Task: estimate the HSE06 result for Cd8S7Se [P2/m].
Answer: calculated band-gap energy 0.89 eV

Task: estimate the SevenNet-0 (machine-learned potential) result for Ca2ZnO2Cl2 [I4/mmm].
Answer: volume 16.8 Å3/atom

Task: estimate the r²SCAN+rVV10 result for HfWO$_{2}$ [P$\bar{6}$].
Answer: N(E) within ~0.4 eV of E$_{F}$ 0.500 states/eV per atom

Q: What does PET-MAD-S 1.6 (machine-learned potential) give for WNb$_{2}$CN$_{2}$ [C2]?
A: The lowest zone-center optical phonon frequency (negative if imaginary) is 208.7 cm-1.